Simulation summary

PBE0-D3(BJ) on r2SCAN+rVV10 geometries predicts that the reaction Si-O + NH3 → Si-NH2 + H-O of one molecule with one Si-O bond in a-Y2Si2O7 (at one 1.65 Å bond picked for a low product, with the attacked Si bonded to 4 O, and the leaving O to 1 Si and 2 Y at angles of 92° and 122° to the bond) (remark: the same calculation in r2SCAN+rVV10 missed its lab check on reaction energies; a learned potential made the glass; other bonds change too; the search is unsure in glasses with a metal) has a ΔE_rxn (vs. free molecule + empty glass, negative = favourable) of -0.08 eV.
r2SCAN predicts that a Ga atom (bonded to 4 O; 3.86 Å from the defect) at interstitial H (charge +1; as a hydroxyl; nearest metals Zn at 2.5 Å, Zn at 2.5 Å, Ga at 2.5 Å, In at 2.7 Å and In at 3.2 Å) in amorphous In-Ga-Zn oxide (In:Ga:Zn = 2:1:2) (remark: such values missed their lab check; a learned potential made the glass) has a ⁷¹Ga NMR quadrupolar coupling parameter C_Q of 9.4 MHz and an electric field gradient asymmetry parameter of 0.58.
PBEsol predicts that the band of the Hf-Cl stretch of Cl bonded to Hf (mixed with the motion of the slab's own bonds; the lower in wavenumber of 2 such; 2 modes per cell) at the reacting site before the step HfCl3* → HfCl2* + Cl* (earlier: HfCl4 dissociates at its bond to Cl) on Si(100)-p(2×2) (clean, buckled dimers) (1.2 nm² cell) (remark: not checked against measurements; less sure, as it couples to atoms that were held; rough, from few k-points) has an IR band intensity per simulation cell (sum over both field directions parallel to the surface) of 160 km/mol.
r2SCAN+rVV10 predicts that a gain peak (mostly the symmetric C-H stretch of CH3 bonded to N; the lower in wavenumber of 2 such) in the infrared difference spectrum (after less before, reacting groups only, field normal to the surface, 20 cm-1 line width) of the step Ge-H* + Hf(NMe2)4 → Ge-Hf(NMe2)3* + HNMe2 on Ge(100)-(2×1), with one H on each dimer atom (1.3 nm² cell) (remark: the product may have lower forms) has a wave number (harmonic) of 2915 1/cm.
RPBE on rescaled rev-vdW-DF2 geometries gives outward boron transport at the WSi2(112) surface (tetragonal phase, Si termination) (1.2 B atoms/nm², from its most stable site 2.15 to 4.3 Å deep to that up to 2.15 Å deep) (remark: not checked against measurements; a lower route may have been missed; the saddle leads to a state with a displaced host atom) an overall energy barrier without zero-point correction of 0.88 eV.
RPBE gives cluster of 5 Ti atoms on Rh(111) (lowest form found, unreacted with the surface) (remark: the same calculation in r2SCAN+rVV10 missed its lab check; a larger cell may hold a lower, longer shape) an E_b = [n E_adatom/slab − E_cluster/slab − (n − 1) E_slab]/n of -0.35 eV, a formation energy per atom with respect to bulk metal of -0.75 eV and an E_b/n relative to isolated gas-phase atoms (positive = bound) of 5.56 eV.
r2SCAN+rVV10 gives the ligand transfer Cl* + HI → I* + HCl, which hands I to a top La atom (originally bonded to 8 Cl) on LaCl3(10-10) (1.96 nm² cell) a r(I–La) for the newly formed bond, product of 3.32 angstrom.
r2SCAN gives interstitial C near the interface of HfO2/SiO2 on Si(001) (model 2) (0.1 Å into the amorphous SiO2 from interface 3, the second interface of SiO2 with HfO2, bonded to 2 O + 1 Si at charge +2, bonded to 1 Hf + 1 O + 1 Si at charge -1, Fermi level at the VBM of Si, against graphite) (remark: one site in one model; includes a wider rearrangement of the stack; not checked against measurements) a defect formation energy in charge state 0 of 3.99 eV and a defect formation energy in charge state -1 of 4.77 eV.
B3LYP-D4/C-PCM predicts that the third transition state in the aqueous cleavage of the Si-Si bond of SiF2-Si on an edge of a ten-atom cage cut from silicon and capped with H, as on a (100) face (a cluster model of silicon) by HF with H3O⁺ (3 further explicit waters, etchant at 1 mol/L, its parts already together, associative path; at this point: 2 H transfers) has a length of the Si–Si bond to the leaving group of 5.128 angstrom and a magnitude of the unstable-mode frequency of 636 1/cm.
HSE06 gives the C-site vacancy in the interface region of Al2O3 on a 4H-SiC(0001) substrate (5.9 Å into the 4H-SiC from interface 2, the C face, (000-1), of 4H-SiC against Al2O3, at a site bonded to 4 Si) (remark: one site in one model; this method missed its lab check; includes rebonding) a mass-weighted atomic displacement on charge capture or emission, ΔQ (0/-2) of 4.7 amu^½ Å.
HSE06 on r2SCAN geometries predicts that an O atom (bonded to 2 Ga and 1 Zn; to 1 In, 2 Ga and 1 Zn without the defect; 3.49 Å from the defect) at an O vacancy (charge +2; the missing O was bonded to 3 In and 1 Ga; nearest metals In at 2.2 Å, In at 2.3 Å, In at 2.5 Å, Ga at 2.6 Å and Ga at 3.1 Å) in amorphous In-Ga-Zn oxide (In:Ga:Zn = 2:1:3) (remark: such values missed their lab check; a learned potential made the glass) has a ¹⁷O quadrupole coupling constant (C_Q) of -4.07 MHz.
r2SCAN + one-dimensional multiphonon theory with HSE06 coupling predicts that the complex formed by a N-on-O substitution and a vacant O site in baddeleyite-type HfO2 (on the O site with 4 Hf neighbours at a mean 2.20 Å and the O site with 3 Hf neighbours at a mean 2.08 Å, net spin 1 μB at charge 0 and 0 μB at charge -1, in a metastable form at charge -1) (remark: such values missed their lab check badly, and real capture can be far faster) has a direct multiphonon electron capture cross-section at 300 K, charge state 0 of 5e-16 cm².
r2SCAN predicts that an O atom (bonded to 3 Ga; 2.82 Å from the defect) at interstitial H (charge -1; as H on metal; nearest metals Ga at 1.6 Å, Zn at 2.2 Å, Zn at 2.8 Å, Ga at 2.9 Å and Ga at 3.0 Å) in a-GaZnO (Ga:Zn = 5:1) (remark: not checked against measurements; a learned potential made the glass; usually not the lowest form at this charge; without the cell's charged background, about 0.2 eV higher per unit of positive charge; with the core hole its sign may differ) has an initial-state O 1s binding energy relative to the average for oxygen in the defect-free film of 0.20 eV and an initial-state oxygen 1s core-electron binding energy minus that of the same atom without the defect of 0.14 eV.
PBEsol ΔSCF on r2SCAN+rVV10 geometries gives an N atom (bonded to 2 C and Si, and to Al of the surface) of intact adsorbed SiH3(NMe2) on clean AlN(10-10) slab (coverage 1.08 per nm²) (remark: not checked against measurements; at best metastable, as a reacted form is lower) a core-level N 1s binding-energy shift (relative to N bonded to 2 C and Si in gaseous SiH3(NMe2)) of -0.43 eV.
HSE06 predicts that Na-doped m-Hf0.5Zr0.5O2 (P21/c), 6.25 cat% Na, with 4.69% compensating O vacancies (stress-free, one quasi-random Hf15Zr15Na2O61 cell) has an average low-frequency dielectric constant at constant strain of 17.4, a lowest eigenvalue of the clamped static dielectric tensor of 15.3, a second-largest principal static permittivity at constant strain of 18.2 and a highest principal static relative permittivity at constant strain of 18.8.
r2SCAN+rVV10 predicts that a short-circuited TiN(111)/HfO2(001)/TiN(111) capacitor with a polar Pca2_1 film and N-terminated electrodes (8 cation planes thick, rock-salt TiN strained to fit the film, abrupt single-domain model, polarization counted from cubic fluorite) (remark: not checked against measurements; an electrode reconstructed) has a P_⊥(mid-film)/P_⊥(bulk) of 127 %.
r2SCAN + dilute-defect thermodynamics predicts that orthorhombic Al6Re (space group Cmcm) (0.2 at.% excess Al) (remark: this method missed its lab check on diffusion in compounds; a lower path may exist; may not be converged with the cell's size) has an E_a,eff for V_Re-mediated diffusion along [001] at 300 °C (formation + migration) of 4.33 eV.
r2SCAN ΔSCF on HSE06 geometries predicts that an N atom (bonded to 4 Ga at 1.88 to 2.04 Å; 1.9 Å from the defect's centre; 1.5 Å into the GaN from the interface at the Ga face (0001) of GaN) at a Ga dangling bond (backed by three N) (charge +1; 1.2 Å into the GaN from the interface at the Ga face (0001) of GaN) in a stack of HfO2 on GaN(0001) (remark: atoms' shifts narrowly missed their lab check; one small model of the interface) has a N 1s binding energy shift referenced to the average in the interior of defect-free GaN of 0.79 eV.
harmonic transition-state theory on optB88-vdW//rev-vdW-DF2 predicts that SiBrCl(ads) → SiBr(ads) + Cl(ads) on clean Si-terminated ZrSi2(021), axes c < a < b (remark: the same calculation in rev-vdW-DF2 missed its lab check on barriers; the saddle is mainly another motion than the bond's breaking) has a decadic logarithm of the forward rate coefficient in s⁻¹ at 200 °C of 9.5, a decadic logarithm of the forward rate coefficient in s⁻¹ at 300 °C of 10.0, a decadic logarithm of the forward rate coefficient in s⁻¹ at 400 °C of 10.3 and a log10 of the backward rate constant in site⁻¹ s⁻¹ at 300 °C and unit coverages of 3.3.
dielectric-dependent range-separated hybrid r2SCAN predicts that Hf on Pt's site in free-standing monolayer 1T-PtSe2 (remark: a charge is only barely stable; such values missed their lab check) has a (0/-1) acceptor level above the valence band of 2.38 eV, a (0/-1) acceptor level below the conduction band of 0.09 eV and an ε(0/-1) − E_vac of -4.06 eV.
r2SCAN + a Boltzmann size-effect model gives orthorhombic ScPtGa (space group Pnma) ((001) top surface, current along [010], single crystal with fully diffuse surfaces) (remark: not checked against measurements; its bulk resistivity comes from a calculation that missed its lab check) a square-wire resistivity at 295 K and 5 nm linewidth of 51.0 μΩ·cm, a square-wire resistivity at 295 K and 10 nm linewidth of 38.7 μΩ·cm and a square-wire resistivity at 295 K and 20 nm linewidth of 32.7 μΩ·cm.
r2SCAN+rVV10 predicts that a (111) superlattice composed of the perovskites SrZrO3 and BaZrO3 (1 and 1 cation planes in turn, stress-free, space group Pmn21, pseudocubic axes a ≤ b ≤ c) (remark: not checked against measurements) has a unit cell parameter a of 4.137 angstrom, a b lattice parameter of 4.156 angstrom, a lattice parameter c of 4.156 angstrom, a unit-cell volume per formula unit (V/Z) of 71.44 Å^3 and an average bond angle at anions shared by neighboring octahedra of 162.9 degrees.
LAK ΔSCF on r2SCAN geometries gives an O atom (neighbours Ga at 1.86 Å (which has 4 O), In at 2.14 Å (5 O), In at 2.17 Å (5 O); 2.06 Å from the defect) at an O vacancy (charge +2; the missing O was bonded to 3 In; nearest metals In at 2.0 Å, In at 2.3 Å, In at 2.4 Å, Ga at 3.1 Å and Ga at 3.4 Å) in amorphous In-Ga-Zn oxide (In:Ga:Zn = 3:2:1) (remark: not checked against measurements; a learned potential made the glass; without the cell's charged background, about 0.2 eV higher per unit of positive charge) a ΔBE(O 1s) relative to the O mean in the defect-free film of 0.74 eV.
PBEsol + non-self-consistent spin-orbit coupling on rescaled r2SCAN geometries gives an isolated 1.01 nm thick (110) slab of cubic Nb3Al (space group Pm-3n) (11 atomic layers, both faces Nb-terminated and cut 0.92 Å above the next Al layer, 300 K, current along [001]) (remark: not checked against measurements; functionals differ widely on its moments) a ballistic conductance per unit width of 6.53 G₀/nm, a ballistic conductance per unit cross-sectional area of 0.504 ×10¹⁵ S/m², a ballistic conductance per unit area relative to bulk of 0.558 and a ratio of electrical conductivity to that of the bulk for a common constant relaxation time of 0.354.